Computed values

crystal & symmetry & theory & computed bandgap energy [eV] \\
\hline
TiGeSi2N4O2 & P1, #1 & GW (G₀W₀@PBE) & 4.8 \\